Calculated properties

DFT-PBEsol predicts that a lead dopant on an aluminum site in TiAl₂ in I4/mmm (1 out of 18) has a substitutional energy of 1.5 eV.
DFT-PBEsol predicts that a vanadium dopant on a silver site in L12 Ag₃In (1 out of 24) (remark: doubtful) has a substitutional energy of 1.1 eV.
DFT-PBEsol gives a tin dopant on a germanium site in yavapaiite-type SrGeP₂O₈ in C2/m (1 out of 4) a substitutional energy of 0.0 eV.
DFT (LDA) gives a copper dopant on a silver site in TaCo₄Ag in F-43m (1 out of 4) (remark: doubtful: it includes the strain energy of another functional's geometry) a substitutional energy of -0.4 eV.
DFT-HSE06 gives an antimony dopant on a germanium site (site 1 of 3) in Ge₃Si in Pmma (1 out of 24) (remark: doubtful) a substitutional energy of 1.2 eV.
DFT-PBEsol predicts that Nb substituting for Ti (site 1 of 2) in Ti2VMoC4 in R3m (1 in 8) (remark: doubtful: the cells may differ in a second way, such as a distortion that only some of them made, so their differences needn't come from the stated change) has a substitutional energy of 0.4 eV.
DFT-PBEsol predicts that Sb substituting for Si in chalcopyrite ZnSiP2 in I-42d (1 in 8) has a substitutional energy of 2.2 eV.
DFT-HSE06 predicts that Pb substituting for Ga in Cr6GaGe in Pm-3 (1 in 4) (remark: doubtful: it includes the strain energy of another functional's geometry) has a substitutional energy of 3.1 eV.